Simulation summary

## Si-site vacancy in the interface region of Al2O3 on a 4H-SiC(0001) substrate, 4H-SiC(0001) Si face against Al2O3, interface 1, 5.9 Å into the 4H-SiC, 4 C nearest neighbours
r2SCAN results
remark: one site in one model; a metastable level in HSE06; the defect moves or rebonds away from this site; the same calculation in HSE06 missed its lab check
+1/-1 trap level above the valence band edge of 4H-SiC: 1.43 eV

## wurtzite GaN in No. 186, Pt_Ga defect, charge -1, spin 1, about C3v symmetry, nucleus: Ga with 4 N at 1.90 to 1.96 Å, 3.03 Å from the atom with the most spin, mean of 3 alike
r2SCAN on HSE06 geometries results
⁶⁹Ga quadrupole coupling constant: -11.9 MHz
Voronoi atomic spin population ρ: 0.009 electrons

## bulk SnF4 in I4/mmm, etch reaction SnF4(s) + 2 CH3SH(g) → SnF2(SCH3)2(g) + 2 HF(g)
RPBE//r2SCAN+rVV10 results
remark: only r2SCAN+rVV10 has a lab check's verdict
overall reaction energy per atom removed: -0.16 eV

## ZnInGaO4 in R3m, Hf on In's site, ordered model, charge +1
HSE06 (partly with r2SCAN force constants) + T-matrix results
remark: not checked against measurements; the defect's scattering is probably a little low; a charged defect's resonance can depend on the cell's size; the real, disordered material conducts heat much less well
lowest resonant phonon-scattering frequency, sharp or broad, from the scattering phase shifts: 1.5 THz

## (001) face of fluorinated anatase TiO2 with a terminal F coverage of 4.7 per nm², etch step *TiF + HCl(g) → *TiF-Cl + H (on 1 O) (HCl splitting its H-Cl bond), 1.28 nm² supercell
r2SCAN+rVV10 results
remark: not checked against measurements
pre-reaction adsorption energy, negative for a bound state: -0.47 eV
reaction energy from the separated reactants to the product: -0.81 eV

## β-Ga2O3, (Zn_Ga–V_O) defect complex, charge -1, on the O site with 3 Ga at 1.84 to 1.94 Å and the Ga site with 6 O at 1.94 to 2.07 Å, atom: Ga with 3 O at 1.89 to 1.94 Å and 1 Ga at 2.49 Å, 1.6 Å from the defect
r2SCAN results
remark: the vacancy's electrons may be shared out unevenly
ground-state q_Bader(Ga): 1.31 e
change in Ga Bader charge relative to the perfect crystal: -0.60 e

## reaction AlH3(N(CH3)3)* → AlH3* + N(CH3)3* on Ru(0001) precovered with 1.3 hfac per nm², 1.59 nm² cell, hfac: hexafluoroacetylacetonate
rev-vdW-DF2 results
remark: this method missed its lab check on clean surfaces' barriers; it may split as it lands
forward barrier E_a,fwd, referenced to the adsorbed reactant: 1.89 eV

## gas-phase dissociative electron attachment e⁻ + MnCp(CO)(PH3) → Mn(CO)(PH3) + Cp⁻
PBE0-D3(BJ)//ωB97X-D3(BJ) results
remark: not checked against measurements; a ground state's spin is unsure
thermochemical onset at 0 K: 1.77 eV

## a-InGaZnO (In:Ga:Zn = 1:3:2), Zn atom (bonded to 4 O; 4.00 Å from the defect) at an O vacancy (charge +2; the missing O was bonded to 2 Ga and 1 Zn; nearest metals Ga at 1.9 Å, Zn at 2.6 Å, Ga at 2.6 Å, Ga at 3.3 Å and Zn at 3.4 Å)
HSE06 on r2SCAN geometries results
remark: such values missed their lab check; a learned potential made the glass
⁶⁷Zn NMR quadrupolar coupling parameter C_Q: 27.8 MHz

## the intermediate in the aqueous cleavage of the Ti-O bond of Ti(OH)3-OTi(OH)3 (a cluster model of TiO2) by F⁻, 6 further explicit waters, etchant at 1 mol/L, a path on which the metal first binds the new group; at this point: with the bond whole and a new group other than water on the metal
ωB97M-V/SMD//B3LYP-D4 results
Wiberg bond order (WBO) of the titanium–oxygen bond to the leaving group: 1.13
intrinsic atomic orbital (IAO) charge on the Ti center: 1.53 e
q_IAO(leaving O): -0.75 e
Ti-F Wiberg bond order (new bond): 0.70

## amorphous Ga-Zn oxide (Ga:Zn = 2:1), O atom (bonded to 2 Ga and 1 Zn; 2.55 Å from the defect) at an O vacancy (charge +2; the missing O was bonded to 2 Ga and 1 Zn; nearest metals Ga at 2.1 Å, Zn at 2.1 Å, Ga at 2.5 Å, Zn at 2.8 Å and Ga at 3.1 Å)
r2SCAN results
remark: not checked against measurements; a learned potential made the glass; includes a lasting rearrangement of the glass; without the cell's charged background, about 0.2 eV higher per unit of positive charge; with the core hole its sign may differ
initial-state O 1s binding energy relative to the average for oxygen in the defect-free film: 0.26 eV
defect-induced initial-state shift in the O 1s binding energy of the same atom: 0.36 eV

## CH3CHOH on Ir(111) precovered with C5HF6O2 (hfac) at 1.9 per nm², 1.61 nm² cell, hfac: hexafluoroacetylacetonate
optB88-vdW//rev-vdW-DF2 results
remark: the same calculation in rev-vdW-DF2 missed its lab check on clean surfaces
ΔE_f (vs. CH4(g), H2O(g), H2(g)): 1.07 eV

## clean Ta(110), ordered monolayer of the phosphonic acid C11H25O3P (R-PO(OH)2 → RPO3H* + ½ H2, R = undecyl), areal density 5.21 nm⁻², 2-molecule supercell
optB88-vdW on rev-vdW-DF2 geometries results
remark: not checked against measurements; noisy by about 0.05 eV
substrate work function before coating: 4.99 eV

## baddeleyite-type HfO2, (Si_Hf–Y_Hf) defect complex, charge -1, atom: Si with 4 O at 1.64 to 1.71 Å, part of the defect
r2SCAN results
ground-state q_Bader(Si): 3.15 e

## tetragonal SrTiO3 in I4/mcm, Tc on Ti's site, net spin 2 μB at charge +1 and 3 μB at charge 0
HSE06 results
remark: depends on the cell's size; may include a distortion of the host itself; such values missed their lab check
E(q = +1, R_eq of q = 0) − E(q = +1, R_eq of q = +1): 0.93 eV
mean number of phonons emitted (Huang–Rhys factor) on relaxing in charge state +1 from the charge 0 geometry: 16
effective harmonic phonon energy of the q = +1 potential energy curve in the +1/0 configuration coordinate diagram: 49 meV
E(q = 0, R_eq of q = +1) − E(q = 0, R_eq of q = 0): 0.96 eV
mean number of phonons emitted (Huang–Rhys factor) on relaxing in charge state 0 from the charge +1 geometry: 16
effective harmonic phonon energy of the q = 0 potential energy curve in the +1/0 configuration coordinate diagram: 51 meV

## Al(N(CH3)2)(MeCp) adsorbed on Al-terminated D023-ZrAl3(110)
rev-vdW-DF2 results
remark: this method missed its lab check
energy of formation from Al(s), CH4(g), NH3(g) and H2(g): 5.70 eV

## amorphous In-Zn-O with In:Zn = 1:1, O atom (bonded to 4 In; 3.27 Å from the defect) at an O vacancy (charge +2; the missing O was bonded to 3 In and 1 Zn; nearest metals In at 2.0 Å, Zn at 2.2 Å, In at 2.4 Å, In at 2.5 Å and In at 3.5 Å)
HSE06 on r2SCAN geometries results
remark: such values missed their lab check; a learned potential made the glass
¹⁷O quadrupole coupling constant (C_Q): -2.71 MHz

## Pt in No. 225, As substituting for Pt at the (111) coherent twin boundary
r2SCAN results
remark: this method missed its lab check
Δγ per 1% of sites (dilute random solution estimate): -6.1 mJ/m²

## 4H-SiC in No. 186, (Be_Si–Cl_C) defect complex, at the h site of C and the k site of Si, spin moment 1 μB in charge state 0 and 0 μB in charge state -1
r2SCAN results
remark: depends on the cell's size; such energies were too low in their lab check
vertical optical ionization energy, electron to the conduction band, initial charge state -1: 0.68 eV
vertical optical emission energy, defect to valence band, charge -1 before capture: 1.93 eV

## (V_O + H) near the interface of amorphous SiO2 with overlying monoclinic HfO2(001), 2.5 Å inside the m-HfO2 layer, measured from interface 1
r2SCAN results
remark: one site in one model; shallow levels aren't counted; the passivant doesn't stay bonded at the defect; a nearby site is lower; a lower state of another sort isn't counted; includes a wider rearrangement of the stack; its depth differs with its charge
favoured charge state with the Fermi level at the valence band edge of monoclinic HfO2: 3 e
stable charge state for a Fermi level at the conduction band bottom of monoclinic HfO2: -1 e

## the aqueous cleavage of the Ge-Si bond of Ge(SiH3)2(OH)-SiH3 (a cluster model of SiGe) by HF2⁻ with NH4⁺, 3 further explicit waters, etchant at 1 mol/L, its parts already together, direct path with no adduct
ωB97M-V/SMD//B3LYP-D4 results
remark: this method missed its lab check; ωB97M-V's barriers for Ge and SiGe are far above those from measured etch rates
ΔG‡(25 °C, largest rise from reactants or any earlier minimum): 154.7 kJ mol⁻¹
base-10 logarithm of the per-bond Eyring rate in s⁻¹ at 25 °C and a pre-associated etchant concentration of 1 mol L⁻¹: -14.3

## a-InGaZnO (In:Ga:Zn = 3:1:1), O atom (neighbours In at 2.12 Å (which has 5 O), In at 2.16 Å (5 O), In at 2.20 Å (6 O), In at 2.24 Å (5 O); 2.73 Å from the defect) at an O vacancy holding one H (charge -1; as H on metal; the missing O was bonded to 4 In; nearest metals In at 2.1 Å, In at 2.1 Å, In at 2.5 Å, In at 2.6 Å and In at 2.8 Å)
LAK on r2SCAN geometries results
remark: such values missed their lab check; a learned potential made the glass; it may ionize in a larger cell; metals trap two of the electrons, and in HSE06 such forms are almost never as stable as charge +1
¹⁷O quadrupole coupling constant (C_Q): -2.72 MHz
EFG tensor asymmetry: 0.48

## tetragonal (P42/nmc) Hf0.5Zr0.5O2 with Sc on 12.5% of the cation sites and compensating vacancies on 3.12% of the O sites, clamped to the polar phase's (111) plane at +2% biaxial strain, in its own lowest orientation, one quasi-random Hf14Zr14Sc4O62 cell
r2SCAN results
remark: the same calculation in r2SCAN+rVV10 missed its lab check; the polar phase is strongly distorted; the tetragonal cell is distorted, and is tetragonal only on average
film energy relative to the polar orthorhombic phase (Pca2_1) film: -12.1 meV per formula unit

## an O vacancy in amorphous In-Ga-Zn oxide (In:Ga:Zn = 2:3:1), mean over sites
HISS + transition-state theory with r2SCAN prefactors results
remark: a learned potential made the glass; not checked against measurements; leaves out hops that are too fast for the theory, which lowers the mean
log10(k/s⁻¹) for the lowest-barrier vacancy jump at 400 °C, q = +2: 7.6